Calculated properties

[PBEsol on HSE06 geometries] rutile SnO2 (space group P42/mnm), Ru on Sn's site, charge 0, spin 1, about D2h symmetry, nucleus: Sn with 6 O at 2.05 to 2.10 Å, 3.7 Å from the atom with the most spin, mean of 4 alike (remark: the isotropic part lacks core polarization): isotropic component of the tin-119 hyperfine tensor = -19.2 MHz, anisotropic ¹¹⁹Sn hyperfine coupling constant b (A∥ = a + 2b) = -2.24 MHz